[LDA] ordered W0.5Mo0.5S1.5Se0.5, two-dimensional structure, uniaxially strained in-plane by +1.6%, normal to a shortest lattice vector: hole effective mass mh* harmonically averaged over directions = 2.713 mₑ